Simulation summary

formula, system, theory, remark, result
the reaction MoO2F2(g) + CH3OH(g) → Mo(s) + CO2(g) + H2O(g) + 2 HF(g), -, r2SCAN+rVV10//rev-vdW-DF2, "this method missed its lab check, putting depositions too far uphill", electronic reaction energy 1.28 eV; reaction free energy with each gas at 1 bar (200 °C) 0.07 eV; reaction free energy with each gas at 1 bar (300 °C) -0.17 eV; reaction free energy with each gas at 1 bar (400 °C) -0.41 eV
a-InGaZnO4 at a low density of 4.75 g/cm³, "O atom (bonded to 1 In and 3 Zn; 3.88 Å from the defect) at an O vacancy (charge +2; the missing O was bonded to 2 In and 2 Zn; nearest metals Zn at 1.9 Å, Zn at 2.3 Å, In at 2.3 Å, In at 3.0 Å and Zn at 3.3 Å)", DFT-r2SCAN, such values missed their lab check; a learned potential made the glass; the structure isn't a minimum in HSE06; includes a lasting rearrangement of the glass, quadrupole coupling C_Q of ¹⁷O 2.83 MHz; field-gradient asymmetry η 0.62